Compound	Symmetry	System	Functional	Remark	Result
Al2Se3 (aluminum selenide)	#44	-	TASK	-	reciprocal of the direction-averaged inverse hole effective mass 0.972 m_0
In4NSb3	#160	pressure: 3 GPa	r2SCAN	-	cell length a 4.281 Å; c-axis length 42.94 Å; density ρ 6.128 g cm⁻³; mean nearest-neighbour distance 2.549 Å; smallest first-neighbour distance of antimony 2.718 Å; maximum distance from Sb to its first-shell neighbors 2.806 Å
NaInSb	#1	-	PET-OMAD-S (machine-learned potential)	-	bulk modulus B_0 24 GPa
Cs2Mg2KTlTe4	#8	-	HSE06	-	V/N 43.1 Å3/atom
Sr2ZrTiN4	#99	-	r2SCAN	-	elastic stiffness coefficient c33 178.2 GPa; elastic stiffness coefficient c44 55.20 GPa; Hill-averaged Poisson ratio 0.313
YbFe2O4	#12	-	PBEsol	-	ΔH_f -1.93 eV/atom
Na2HgSiS3Se	#8	-	r2SCAN	-	ΔH_f -0.88 eV/atom
As5P	-	2D slab	HSE06	doubtful	electron affinity χ 3.55 eV
HfRh6Ga	#123	-	r²SCAN-L	doubtful: it includes the strain energy of another functional's geometry	ΔH_f -0.51 eV/atom
SiSSe	#14	[001] axis strained by +2%, remaining dimensions unchanged	r²SCAN+D3(BJ)	-	electron band mass 0.73 m_0
MgNiC2O6	#148	-	MACE-MPA-0 (machine-learned potential)	-	V/N 9.4 Å3/atom
Ba2Cu2AsSbF2	P4mm	-	PBEsol+U	-	average DOS within approximately ±0.2 eV of the Fermi level 0.359 states/eV per atom
Ba2In	#189	-	HSE12	without LO-TO splitting	ω_max(Γ) 101 cm^-1
trigonal Se	P3121	-	r²SCAN+D3(BJ)	doubtful: it relaxed to a cell whose proportions differ from the given one's by over 8%	electron band mass 0.22 m_0
Fe3Co2	#15	-	PBEsol	-	bulk modulus B_0 312 GPa
Be3HgS4	#215	-	SevenNet-0 (machine-learned potential)	-	V/N 17.4 Å3/atom
Ti4PtS10	#12	-	MS0	-	computed smallest valence-to-conduction band gap at the same k-point 0.707 eV
CuAl2S3I	#8	+3% [100] uniaxial strain	HSE06	-	computed smallest valence-to-conduction band gap at the same k-point 2.835 eV; strain energy per atom 4.791 meV/atom; uniaxial stress (tension positive) 2.241 GPa
ZnWO4 (zinc tungstate)	#13	[001] axis strained by +2%, remaining dimensions unchanged	HSEsol	-	computed VBM–CBM gap 4.38 eV
C4Br2F6Te	#15	-	SevenNet-0+D3(BJ) (machine-learned potential)	without LO-TO splitting	ω_max(Γ) 1686 cm^-1
Au2SO3	#14	-	PBEsol	-	V/N 16.5 Å3/atom
LiLuNiSn	#216	-	r2SCAN	-	reciprocal of the direction-averaged inverse hole effective mass 0.256 m_0
Sr2TeI2	#166	-	SevenNet-0+D3(BJ) (machine-learned potential)	-	bulk modulus B_0 18 GPa
P3Se4	#166	-	rVV10	without LO-TO splitting	ω_max(Γ) 278 cm^-1